Compound; Symmetry; Case; Theory; Remark; Formation energy E_f [eV]
Mg3CTe; No. 221; neutral vacancy on the carbon sublattice, 35-atom cell, from the pure elements; PBEsol; -; 1.43
BSbO4; I-4; neutral Sb vacancy, 24-atom cell, from the pure elements; r2SCAN; -; 10.82
PdCu3; No. 123; neutral vacancy on the palladium sublattice, under -2% of biaxial strain in the (001) plane, 32-atom cell, Pd-rich; PBEsol; -; 1.77
K4PtGeF12; P-3m1; neutral H interstitial, 36-atom cell, from the pure elements; PBEsol; -; 0.25
TaCoW2; No. 216; neutral vacancy on the tungsten sublattice (next to 4 Co and 4 W), 32-atom cell, from the pure elements; r2SCAN; not the ground state; 3.49
C15 HfW2; No. 227; neutral vacancy on the tungsten sublattice, 24-atom cell, Hf-rich; PBEsol; -; 3.88
Mg2CoO4; No. 227; neutral antisite cobalt on the magnesium sublattice, 28-atom cell, from the pure elements; PBE; -; 2.38
Si7C3; No. 8; neutral vacancy on the silicon sublattice (site 7 of 7), 30-atom cell, Si-rich; PBE; -; -1.09
BiSbSeTe2; No. 1; neutral interstitial tellurium, 30-atom cell, from the pure elements; PBE+D3(BJ); -; 1.47
TiMoN; No. 156; neutral vacancy on the titanium sublattice, 27-atom cell, from the pure elements; PBEsol; -; 3.97
WMoSSe3; No. 156; neutral antisite tungsten on the molybdenum sublattice, 24-atom cell, from the pure elements; optB88-vdW; doubtful: it includes the strain energy of another functional's geometry; 0.14
TiTaNbC3; No. 107; neutral antisite titanium on the tantalum sublattice, 30-atom cell, from the pure elements; PBEsol; -; -0.50
Sn2GeSi; P-4m2; neutral Si-on-Ge antisite, 32-atom cell, from the pure elements; PET-MAD-S 1.6 (machine-learned potential); -; 0.28
NbSe2; No. 194; neutral interstitial niobium, 36-atom cell, Nb-rich; LDA; doubtful: it includes the strain energy of another functional's geometry; -0.95
Th3Al2; No. 127; neutral vacancy on the thorium sublattice (6-fold site), 30-atom cell, Th-rich; PBEsol; -; 2.61
ZrNbC2; R-3m; neutral Nb-on-Zr antisite, 28-atom cell, from the pure elements; PBE; -; 0.77